First-principles data

crystal  system  theory  ionization potential (IP) [eV]
In3GaSe3S  cadmium atom occupying a gallium lattice site (next to 1 In, 1 S and 2 Se) in a sheet, 1 in every 4 substituted  GGA-PBEsol  5.74